{"formula": "CaThSi2Se6", "sg": "R3, no. 146", "xc": "rev-vdW-DF2", "crystal density [g/cm^3]": 4.77, "energy above the convex hull of competing phases [meV atom⁻¹]": 81}
{"formula": "LiCa3N", "sg": "Pm-3m, no. 221", "xc": "r²SCAN+rVV10", "total magnetic moment per atom [μB per atom]": 0.00}
{"formula": "La2MgPdO6", "sg": "P21/c", "xc": "DFT-PBE", "ΔHf [eV per atom]": -2.44}
{"formula": "NiAlCrO4", "sg": "P4122, no. 91", "xc": "r²SCAN+U", "volume per atom [Å3/atom]": 9.7}